| compound | space group | functional | calculated band gap [eV] |
|---|---|---|---|
| BaAg2Te2 | P-1 | HSE06 | 1.7 |
| La₂CoO₅ | P1 | HSE06 | 1.7 |
| Cs3SrPb2Cl9 | P-3m1 | HSE06 | 4.2 |
| CsCaInS₃ | Cmcm | HSE06 | 3.1 |